First-principles data

formula & space group & system & theory & remark & ω_max(Γ) [1/cm] \\
\hline
AlBAs2 & P-4m2 & -2% biaxial strain in the (100) plane & DFT-r2SCAN & without LO-TO splitting & 647 \\
tetragonal Li2GeMoN4 & I-4 & +1% isotropic strain within the (001) plane & DFT-HSE06 & without LO-TO splitting & 959 \\